Calculated properties

HSE06, with the vacuum from r2SCAN+rVV10 gives the (100) Ga2MgSe4 surface (P-42m) an ionisation energy by HSE06 at the most stable face of 7.50 eV and an electron affinity by HSE06 of 5.12 eV.